First-principles data

PtGaGe (F-43m, #216), neutral germanium antisite on the platinum site, 24-atom supercell / r2SCAN / DOS within ~0.4 eV of EF 0.297 states/eV per atom
(11-20) RbScS2 surface (R-3m, #166), 7.6 Å thick film / WC / E_surf 0.55 J m⁻²
Sc2Fe3Cu (P63/mmc), (10-10) surface, 12.5 Å film / r2SCAN / calculated E_gap 0.00 eV
BiGaTeO6 (P312, #149), substitutional germanium impurity at the gallium site, 1/6 substitution / r2SCAN-L (remark: doubtful: it includes the strain energy of another functional's geometry) / ΔE_sub 2.18 eV
HfSeH2 (R-3m, #166), sheet, 1 layer thick / r2SCAN+D3(BJ) / harmonic mean of the directional hole effective masses 0.483 m₀
Cs2Pb2STe2 (C2/m, #12) / HSE06 / calculated lowest direct band-gap energy E_dir 1.773 eV
ordered Si0.5Sn0.5 (Pmna, #53) / r2SCAN / lattice parameter a 4.191 angstrom / b-axis length 8.550 angstrom / c 5.949 angstrom
FePSe (P2_1/c, #14), neutral missing phosphorus atom, 48-atom supercell, referenced to the pure elements / PBEsol (remark: doubtful) / formation enthalpy 3.24 eV
(1 0 0) NaAlI4 surface (I-4, #82), 17.8 Å thick film / PBEsol+D3(BJ) (remark: doubtful: it includes the strain energy of another functional's geometry) / E_surf 0.11 J m⁻²
In3GaSe3S (Pm) / rVV10 / compression modulus 29 GPa
AgCuGa (P-6m2, #187), substitutional germanium impurity at the gallium site, 1/12 substitution / r2SCAN / lattice parameter a 4.272 angstrom / c 2.836 angstrom / average distance from the impurity site to the 11 nearest atoms 2.758 angstrom / lattice volume change on a per-atom basis 0.655 %
Fe2GaSi (P4/mmm, #123) / PBEsol+DMFT / largest screened d-shell local moment in the paramagnetic phase 0.238 μ_B / largest instantaneous d-shell moment m_inst 1.636 μ_B
ordered PbSe0.5Te0.5 (Pm, #6), substitutional arsenic impurity at the tellurium site (site 3 of 3), 1/6 substitution / optB88-vdW (remark: doubtful: it includes the strain energy of another functional's geometry) / ΔE_sub 1.08 eV
Ba2SrTi3O9 (Cm), K substituting for Ba, 1 in 4 / PBEsol / calculated largest eigenvalue gap in the neighborhood of the Fermi level 1.939 eV / calculated ε(lowest unoccupied) − ε(highest occupied) 0.000 eV
BaCu2Al (R-3m, #166) / PBEsol / calculated E_gap 0.00 eV
(0 1 0) MgAuAg3 surface (Cmcm, #63), 10.4 Å thick film / HSE06 / calculated E_gap 0.00 eV